1. B4C (Cm), interstitial Ta: hybrid DFT (HSE06) nearest-neighbour Ta–C distance, charge state +3 1.96 Å, nearest-neighbour Ta–C distance, charge state +1 1.98 Å, nearest-neighbour Ta–B distance, charge state -1 2.07 Å, nearest-neighbour Ta–B distance, charge state -3 2.01 Å